DFT results

We ran LAK with a full core hole on r²SCAN geometries on an O atom (neighbours Ga at 1.85 Å (which has 4 O), Zn at 1.93 Å (4 O), In at 2.11 Å (5 O), Zn at 2.41 Å (5 O)) in InGaZnO4 (amorphous, low density, 5.53 g/cm³) (sample 2, generated by quenching, no defect introduced, smeared by 1 eV, energy axis anchored to the peak position measured for ZnO) (remark: not checked against measurements; a learned potential made the glass) and found that its peak cross-section of the O K-edge absorption (1st of 3 peaks) is 0.76 Mb, its peak cross-section of the O K-edge absorption (2nd of 3 peaks) is 0.93 Mb and its peak cross-section of the O K-edge absorption (3rd of 3 peaks) is 0.86 Mb.

We ran ωB97M-V//ωB97X-D3(BJ) on the gas-phase dissociative ionization e⁻ + Ga(NEt2)2 → Ga(NEt2) + NEt2⁺ (rearranged) + 2 e⁻ (remark: not checked against measurements) and found that its thermochemical threshold energy at 0 K is 6.04 eV.

When La-substituted wurtzite Al0.83Sc0.17N (8.33% cation-site substitution) (zero stress, one Al36Sc8La4N48 SQS supercell, coherent switching path through the planar layered-hexagonal structure) is calculated with r²SCAN+rVV10 (remark: not checked against measurements), the switching barrier is 209.7 meV per formula unit, the energy of the reversed state relative to the start, with the dopants left in place is 6.8 meV per formula unit and the spontaneous polarization (half the charge switched along c) is 116.2 μC/cm².

We ran rev-vdW-DF2 on an adlayer of acac on Ni-terminated δ-Ni2Si(100) (axes b < a < c) (1.05 nm² cell, acac: acetylacetonate) (remark: not checked against measurements; a forced packing, past saturation) and found that its mean formation energy per adsorbate (4.8 per nm², against CH4(g), H2O(g) and H2(g)) is 5.19 eV.

We ran LAK on r²SCAN geometries on an In atom (neighbours O at 2.06, 2.10, 2.12, 2.18, 2.28 and 2.43 Å; nearest metal Ga at 3.15 Å; 4.6 Å from the defect) at an O vacancy (charge +1; the missing O was bonded to 1 In and 2 Ga; nearest metals In at 2.1 Å, Ga at 2.2 Å, Ga at 2.4 Å, Ga at 3.2 Å and In at 3.8 Å) in amorphous indium gallium zinc oxide with an atomic ratio of In:Ga:Zn = 3:2:1 (remark: not checked against measurements; a learned potential made the glass; the isotropic part lacks core polarization; this form is never the stable one in HSE06) and found that its isotropic ¹¹⁵In hyperfine coupling is 46.0 MHz, its principal ¹¹⁵In hyperfine value (smallest in size) is 43.9 MHz, its principal ¹¹⁵In hyperfine value (middle in size) is 44.3 MHz and its principal ¹¹⁵In hyperfine value (largest in size) is 49.8 MHz.

We ran r²SCAN+rVV10 on EtOH adsorbed on bare NiAl(110) (coverage 1.08 × 10¹⁴ cm⁻², molecular state) and found that its deformation energy of the surface is 0.07 eV, its deformation energy of the adsorbate is 0.06 eV, its interaction energy of the deformed adsorbate and surface is -1.01 eV and its nonlocal dispersion term of the adsorption energy is -0.24 eV.

When the reaction [C4H11O3P]* + Ru(tmm)(CO)3 → [C4H11O3P]Ru(tmm)(CO)2* + CO (Ru(tmm)(CO)3 = tricarbonyl(trimethylenemethane)ruthenium) at a full inhibitor layer of butylphosphonic acid (bound by BuPO3H2 + OH* → PC4H10O3* + H2O; 4.5 per nm²) on hydroxylated (-111) surface of monoclinic ZrO2, with 4.5 bridging OH groups per nm² (surface cell area 1.33 nm²) is calculated with r²SCAN+rVV10 (remark: not checked against measurements; an unconfirmed saddle; the reference layer relaxed to a lower form), the transition-state energy (relative to the separated reactants) is 1.51 eV and the activation barrier (from the adsorbed state) is 2.12 eV.

When the reaction Mo(CO)6 → Mo(CO)5* + CO* at a full inhibitor layer of 1-octanethiol (bound by OctSH → C8H17S* + ½ H2; 5.9 per nm²) on bare Mo(110) (1.54 nm² cell) is calculated with rev-vdW-DF2//r²SCAN+rVV10 (remark: not checked against measurements; the inhibitors move aside, over an unknown barrier; the top may be a constrained point on the way into the layer), the transition-state energy (relative to the separated reactants) is 6.40 eV and the shift of the transition-state energy by the inhibitor (inhibited less uninhibited surface, each at its best site) is 11.02 eV.

When the etch step (*O)Si(OH)3 + H2O(g) + H2O(g) → *OH + H2O(g) + Si(OH)4(g) (H2O breaking the last Si-O back bond, with a second H2O as the proton's relay; once the site has reacted with 1 H2O) on α-quartz SiO2(0001) surface with 9.7 geminal OH groups per nm² (cell area 1.44 nm²) is calculated with rev-vdW-DF2//r²SCAN+rVV10 (remark: not checked against measurements), the co-adsorption energy of both molecules before reaction (negative if bound) is -1.15 eV, the reaction energy (from the separated reactants to the separated products) is 1.14 eV, the reaction energy (from the separated reactants to the separated products, at the best site found) is 0.78 eV and the reaction energy (from the separated reactants to the adsorbed products, before desorption) is -0.99 eV.

When a free-standing 0.39 nm thick (001) film of MoSi2 [I4/mmm] (3 atomic layers, both faces Si-terminated and cut 1.29 Å above the next Mo layer, 300 K, current along [010]) is calculated with PBEsol on rescaled r²SCAN geometries (remark: not checked against measurements; the relaxation wasn't fully converged; functionals differ widely on its moments), the ballistic conductance per width is 8.41 G₀/nm, the ballistic conductance per cross-sectional area is 1.67 ×10¹⁵ S/m², the ratio to the bulk's ballistic conductance per area is 14.2 and the ratio to the bulk's conductivity (at the same constant relaxation time) is 11.4.

We ran HSE06 on r²SCAN+rVV10 geometries on calcium-doped Hf0.5Zr0.5O2, monoclinic P21/c polymorph, 3.12% cation-site substitution, 1.56% of O sites vacant as compensation (epitaxially strained to the (001) plane of the polar phase at -3% biaxial strain, in its own lowest-energy orientation, single Zr16Hf15CaO63 SQS) (remark: not checked against measurements) and found that its energy relative to the polar Pca21 film is -42.4 meV per formula unit.

We ran PBEsol ΔSCF on r²SCAN geometries on a vacancy of O next to interstitial H in anatase TiO2 [I41/amd] (charge +1, atom: Ti with 5 O at 1.84 to 1.98 Å and 1 H at 2.03 Å, 2.0 Å from the defect) (remark: such values missed their lab check, which had only other elements; the H fills the vacancy) and found that its core-level Ti 2p binding-energy shift (relative to the perfect crystal) is -0.17 eV.

When substitution of Si by As at the coincidence interface formed by the Si-terminated (111) surface of CoSi2 and the (0001) surface of Ti (most stable site, one solute atom per 0.86 nm², matched at 7:12 surface cells, rotated by 10.9°, Ti strained by -2.2% and -2.2%) is calculated with r2SCAN (remark: an idealized interface, with no sites tried inside the Ti; the partner has distorted; the host has moments that may be an artifact; the interface was relaxed in a higher electronic state), the shortest As-Co distance from the solute is 2.29 Å, the shortest As-Ti distance from the solute is 2.58 Å, the shortest As-Si distance from the solute is 2.73 Å and the Voronoi volume of the As solute is 13.8 Å³.

We ran HSE06 + Boltzmann transport with a constant mean free path on BaPdSi [P213] (r2SCAN structure) (remark: not checked against measurements) and found that its transverse orbital magnetoresistance Δρ/ρ (averaged over three axes, with field times mean free path at 100 T nm) is 1.0 %, its transverse orbital magnetoresistance Δρ/ρ (averaged over three axes, with field times mean free path at 1000 T nm) is 50 %, its longitudinal orbital magnetoresistance Δρ/ρ (averaged over three axes, with field times mean free path at 100 T nm) is 0.50 % and its longitudinal orbital magnetoresistance Δρ/ρ (averaged over three axes, with field times mean free path at 1000 T nm) is 17 %.

We ran PBE0-D3(BJ) on the gas-phase reaction HfF(OH)3 → Hf(OH)3 + F and found that its Hf-F distance to the leaving ligand in the reactant is 1.912 Å, its total Wiberg-Mayer bond order to the leaving ligand is 0.78, its relaxed force constant of the bond that breaks is 388 N/m, its Bader charge on the leaving ligand in the reactant is -0.73 e and its electronic dissociation energy to unrelaxed fragments is 670 kJ/mol.

When V_Hf in orthorhombic HfSi [Pnma, #62] is calculated with PBEsol (remark: the same calculation in r2SCAN missed its lab check on diffusion in compounds; a lower path may exist), the migration barrier (along a) is 4.08 eV, the activation energy of diffusion, formation plus migration (along a, stoichiometric crystal at 300 °C) is 6.43 eV, the migration barrier (along c) is 4.08 eV and the activation energy of diffusion, formation plus migration (along c, stoichiometric crystal at 300 °C) is 6.43 eV.

When the reaction N2H4* → 2 NH2* on Ru(0001) precovered with 1.9 (EtCp) per nm² (supercell area of 1.59 nm²) is calculated with harmonic transition-state theory on r²SCAN+rVV10//rev-vdW-DF2 (remark: the same calculation in rev-vdW-DF2 missed its lab check on clean surfaces' barriers), the log10 of the forward rate constant in s⁻¹ (200 °C) is 10.2, the log10 of the forward rate constant in s⁻¹ (300 °C) is 10.7, the log10 of the forward rate constant in s⁻¹ (400 °C) is 11.1 and the log10 of the backward rate constant in s⁻¹ (300 °C, per site at unit coverages) is -6.9.

We ran HSE06 ΔSCF on r²SCAN+rVV10 geometries on an N atom (in C9H24HfN3; bonded to 2 C and Hf, and to Al of the surface; one of 2 alike) of the adsorbed product of the step Hf(NEtMe)4 → Hf(NEtMe)3* + NEtMe* on clean α-Al2O3(0001) (surface coverage 0.73 nm⁻²) (remark: its lab check passed, but had no case like this; the product may have lower forms) and found that its core-level N 1s binding energy (from the vacuum level of the adsorbate-free surface, calibrated to one measured line) is 403.63 eV.

We ran ωB97M-V without VV10//ωB97X-D3(BJ) on gaseous Ga(vinyl) (name: vinylgallium) and found that its dipole moment is 0.47 D.

We ran PBE0-D3(BJ)//ωB97X-D3(BJ) on the gas-phase ion-pair formation e⁻ + SiH2(NMe3) → SiH2⁻ + NMe3⁺ + e⁻ (remark: not checked against measurements) and found that its thermochemical threshold energy at 0 K is 7.78 eV.

We ran r²SCAN+rVV10//rev-vdW-DF2 on N2* → 2 N* on F-precovered Ir(211) (11.0 F/nm²) (supercell area of 1.09 nm²) (remark: not checked against measurements; the layer rearranges into a higher form than its reference, and a lower one may exist) and found that its reaction energy (each species adsorbed separately) is 1.81 eV.

When a surface Si atom (bonded to 3 Si, and to S of the adsorbate; 0.5 Å below the adsorbate-free surface's top heavy atom) beside intact adsorbed H2S on p(2×2) asymmetric-dimer reconstruction of clean Si(100) (surface coverage 0.85 nm⁻²) is calculated with PBEsol ΔSCF on r²SCAN+rVV10 geometries (remark: its lab check passed, but had no case like this; at best metastable, as a reacted form is lower), the core-level Si 2p3/2 binding energy (from the vacuum level of the adsorbate-free surface, calibrated to one measured line) is 104.99 eV and the core-level Si 2p3/2 binding-energy shift (relative to the substrate's own line) is 0.65 eV.

We ran harmonic transition-state theory on rev-vdW-DF2 on W(CO)5* dissociation to W(CO)4* + CO* on Si-terminated WSi2(112) (tetragonal phase) (remark: this method missed its lab check on barriers) and found that its log10 of the forward rate constant in s⁻¹ (200 °C) is 6.4, its log10 of the forward rate constant in s⁻¹ (300 °C) is 7.7, its log10 of the forward rate constant in s⁻¹ (400 °C) is 8.6 and its log10 of the backward rate constant in s⁻¹ (300 °C, per site at unit coverages) is 3.7.

We ran PBEsol on layered hexagonal (held flat) ZnO with uncompensated vacancies on 2.08% of the O sites (stress-free, Zn48O47 cell) (remark: the same calculation in HSE06 missed its lab check) and found that its calculated band gap (counting any defect levels) is 0.98 eV.

When single Au atom on freestanding pristine monolayer GaSe is calculated with RPBE on r²SCAN+rVV10 geometries (remark: not checked against measurements; may not be converged), the barrier to pass through the sheet from its deepest site is 1.67 eV.

When a free-standing 0.78 nm diameter [100] nanowire of CoSi [P213] (20 atoms per repeat, as Co10Si10) is calculated with r2SCAN (remark: magnetic here, unlike the bulk, perhaps spuriously; functionals differ widely on its moments), the largest atomic magnetic moment is 1.23 μB, the lowest atomic magnetic moment (negative if opposed to the largest) is -0.06 μB and the net sum of the atomic magnetic moments (per 20-atom cell) is 6.06 μB.

When the band of the Ga-O stretch of OH bonded to Ga (one mode per cell) at the reacting site after the step H2O(g) → OH* + H* (at an adatom and the nearest rest atom (bare Ga and bare Ga)) on clean GaN(0001)-2×2 with Ga adatoms (1.0 nm² cell) is calculated with rev-vdW-DF2 (remark: the product may have lower forms), the mean length of the stretching bonds is 1.835 Å.

We ran ωB97M-V//ωB97X-D3(BJ) on the gas-phase dissociation Mo(O)Et⁺ (rearranged) → MoO⁺ + C2H5 (remark: not checked against measurements; a ground state's spin is unsure) and found that its dissociation energy at 0 K is 3.20 eV.

When an O vacancy (2.0 Å into the monoclinic ZrO2(010) from the electrode's outer plane; nearest its centre are O at 0.9 Å, Zr at 2.1 Å and Ti at 2.2 Å) in a stack of monoclinic ZrO2(010) between TiN(001) electrodes with 5.5 more O per nm² is calculated with PBEsol on r²SCAN geometries (remark: atoms' shifts narrowly missed their lab check; one small model of the interface; includes a wider rearrangement of the stack; atoms move off their sites; the defect has rebonded away from its first site), the initial-state O 1s binding-energy shift caused by the defect (one atom 2.9 Å from the defect's centre) is 0.05 eV, the initial-state O 1s binding-energy shift caused by the defect (one atom 3.2 Å from the defect's centre, the lower in value of 2 sorts there) is -0.14 eV, the initial-state O 1s binding-energy shift caused by the defect (one atom 3.2 Å from the defect's centre, the higher in value of 2 sorts there) is 0.11 eV, the initial-state N 1s binding-energy shift caused by the defect (one atom 3.4 Å from the defect's centre) is 0.24 eV and the initial-state Ti 2p binding-energy shift caused by the defect (one atom 3.4 Å from the defect's centre) is 0.09 eV.

We ran PBE0-D3(BJ)//ωB97X-D3(BJ) on the gas-phase dissociative ionization e⁻ + Nb(NtBu)(NEt2)2 → Nb(NEt2)2 + NtBu⁺ (rearranged) + 2 e⁻ (remark: not checked against measurements) and found that its thermochemical threshold energy at 0 K is 11.06 eV.

When gaseous Co(O2CH)2 (name: bis(formato)cobalt) is calculated with PBE0-D3(BJ)//ωB97X-D3(BJ) (remark: not checked against measurements), the vertical ionization energy is 10.06 eV, the adiabatic ionization energy is 9.36 eV, the vertical electron affinity is 0.56 eV, the adiabatic electron affinity (the anion is rearranged) is 1.40 eV and the anion vertical detachment energy (the anion is rearranged) is 2.56 eV.

When the EI fragmentation SnCl4(NH3) + e⁻ → [NH3]⁺ + SnCl4 + 2e⁻ (gas phase) is calculated with PBE0-D3(BJ)//ωB97X-D3(BJ) (remark: not checked against measurements), the thermochemical threshold energy at 0 K is 10.64 eV.